DFT results

Task: estimate the r²SCAN molecular dynamics result for the recoil ejection of SiH2F from the surface of H/Si(110) (initially one H atop each surface Si) with 3.2 × 10¹⁴ cm⁻² of added HF (5.3 eV of recoil energy imparted along the outward normal to the entire SiH2F moiety, attached via 1 Si–Si bond with its Si lying 0.95 Å beneath the topmost atom, 1.25 nm² simulation cell, 0 K, single run).
Answer: rise of the SiH2F (at 11.8 fs) 0.530 Å, rise of the SiH2F (at 23.8 fs) 1.01 Å, rise of the SiH2F (at 38.8 fs) 1.53 Å, rise of the SiH2F (at 55.3 fs) 2.01 Å, rise of the SiH2F (at 77.8 fs) 2.52 Å and rise of the SiH2F (at 109.3 fs) 3.01 Å